According to r2SCAN, Co₃Ga₂Sn₂ (Immm) has a bulk modulus of 134 GPa.
At the PBEsol level, the (110) surface of beta-Ti3Au (Pm-3n) shows a work function Φ of 4.14 eV.
According to r2SCAN, Mg₁₄AlBi (P6̄m2) has an enthalpy of formation of -0.01 eV/atom.
At the r2SCAN level, KInSe₂(1 1 0) surface (I4/mcm) shows an ionization potential (IP) of 3.78 eV.
According to r²SCAN+rVV10, SrInBi₂ (P4/mmm) has a shear modulus G of 18 GPa and a Young's modulus of 46 GPa.
According to r2SCAN, CuGaSeS (I212121) has a bulk modulus of 77 GPa.
According to r2SCAN, MgTeO₄(0 1 0) surface (P2/c) has an E_surf of 0.95 J/m2.
At the r2SCAN level, CrB-type ScGa(0 1 0) surface shows a work function Φ of 3.27 eV.